{"compound": "a-InGaZnO4 cooled at a rate of 3 × 10¹² K/s", "system": "In atom (bonded to 5 O; 3.78 Å from the defect) at an O vacancy holding one H (charge -1; as H on metal; the missing O was bonded to 2 Ga and 1 Zn; nearest metals Zn at 1.4 Å, Ga at 1.4 Å, Ga at 2.0 Å, Zn at 3.4 Å and Zn at 3.7 Å)", "method": "HSE06 on r²SCAN geometries", "remark": "such values missed their lab check, which had only other elements; a learned potential made the glass; it may ionize in a larger cell; metals trap two of the electrons, and in HSE06 such forms are almost never as stable as charge +1", "quadrupole coupling C_Q of ¹¹⁵In [MHz]": -145}
{"compound": "In2O3 with an amorphous structure", "system": "In atom (bonded to 5 O; 3.65 Å from the defect) at an O vacancy holding two H (charge 0; as two H on metals; the missing O was bonded to 4 In; nearest metals In at 2.1 Å, In at 2.4 Å, In at 2.7 Å, In at 2.8 Å and In at 3.5 Å)", "method": "LAK on r²SCAN geometries", "remark": "such values missed their lab check, which had only other elements; a learned potential made the glass; includes a lasting rearrangement of the glass", "quadrupole coupling C_Q of ¹¹⁵In [MHz]": 221}
{"compound": "amorphous indium gallium zinc oxide with an atomic ratio of In:Ga:Zn = 2:1:1", "system": "In atom (bonded to 6 O; 3.87 Å from the defect) at an O vacancy holding one H (charge -1; as H on metal; the missing O was bonded to 2 In and 1 Ga; nearest metals Ga at 1.5 Å, In at 1.7 Å, In at 2.3 Å, Ga at 3.8 Å and In at 3.9 Å)", "method": "DFT (r2SCAN)", "remark": "such values missed their lab check, which had only other elements; a learned potential made the glass; metals trap two of the electrons, and in HSE06 such forms are almost never as stable as charge +1", "quadrupole coupling C_Q of ¹¹⁵In [MHz]": 137, "field-gradient asymmetry η": 0.40}
{"compound": "amorphous indium gallium zinc oxide with an atomic ratio of In:Ga:Zn = 3:1:2", "system": "In atom (bonded to 5 O; to 6 O without the defect; 2.60 Å from the defect) at an O vacancy (charge 0; the missing O was bonded to 2 In, 1 Ga and 1 Zn; nearest metals Ga at 1.5 Å, In at 1.9 Å, Zn at 2.0 Å, In at 2.6 Å and Ga at 3.0 Å)", "method": "HSE06 on r²SCAN geometries", "remark": "such values missed their lab check, which had only other elements; a learned potential made the glass", "quadrupole coupling C_Q of ¹¹⁵In [MHz]": -220}
{"compound": "amorphous In-Zn oxide (In:Zn = 5:1)", "system": "In atom (bonded to 5 O; 2.44 Å from the defect) at interstitial H (charge +1; as a hydroxyl; nearest metals In at 2.4 Å, In at 2.5 Å, In at 2.6 Å, In at 2.8 Å and In at 3.3 Å)", "method": "DFT (r2SCAN)", "remark": "such values missed their lab check, which had only other elements; a learned potential made the glass", "quadrupole coupling C_Q of ¹¹⁵In [MHz]": 170, "field-gradient asymmetry η": 0.89}
{"compound": "amorphous indium gallium zinc oxide with an atomic ratio of In:Ga:Zn = 4:2:3", "system": "In atom (bonded to 5 O; 2.88 Å from the defect) at interstitial H (charge -1; as a hydroxyl; nearest metals In at 2.3 Å, In at 2.5 Å, Zn at 2.5 Å, In at 2.6 Å and In at 2.8 Å)", "method": "HSE06 on r²SCAN geometries", "remark": "such values missed their lab check, which had only other elements; a learned potential made the glass; metals trap two of the electrons, and in HSE06 such forms are almost never as stable as charge +1", "quadrupole coupling C_Q of ¹¹⁵In [MHz]": 133}
{"compound": "amorphous In-Ga-Zn oxide (In:Ga:Zn = 5:1:6)", "system": "In atom (bonded to 6 O at 2.10 to 2.25 Å), defect-free, quenched sample 2", "method": "r²SCAN with semicore states", "remark": "such values missed their lab check, which had only other elements; a learned potential made the glass", "quadrupole coupling C_Q of ¹¹⁵In [MHz]": 170}
{"compound": "amorphous indium gallium zinc oxide with an atomic ratio of In:Ga:Zn = 5:1:3", "system": "In atom (bonded to 5 O; 3.04 Å from the defect) at an O vacancy holding two H (charge +2; as one H on metal and a hydroxyl; the missing O was bonded to 3 In and 1 Zn; nearest metals In at 2.1 Å, In at 2.1 Å, In at 2.6 Å, Zn at 2.7 Å and In at 3.6 Å)", "method": "HSE06 on r²SCAN geometries", "remark": "such values missed their lab check, which had only other elements; a learned potential made the glass; includes a lasting rearrangement of the glass", "quadrupole coupling C_Q of ¹¹⁵In [MHz]": -299}
{"compound": "a-In-Ga-O (cation ratio In:Ga = 3:1)", "system": "In atom (bonded to 6 O at 2.13 to 2.34 Å), defect-free quenched configuration #3", "method": "LAK on r²SCAN geometries", "remark": "such values missed their lab check, which had only other elements; a learned potential made the glass", "quadrupole coupling C_Q of ¹¹⁵In [MHz]": 218}